formula, space group, functional, magnetic moment per atom [Bohr magnetons per atom]
tetragonal LiYF4, #88, DFT (PBE), 0.0
monoclinic RbNaMn2O4, #12, r2SCAN+U+rVV10, 0.0
A15 Nb3Bi, -, DFT (PBE), 0.0
tetragonal TiSiO4, #141, r2SCAN meta-GGA, 0.0